Calculated properties

PrNi<sub>2</sub>Pt<sub>3</sub> in #191 / DFT-r2SCAN / E<sub>form</sub>: -0.67 eV/atom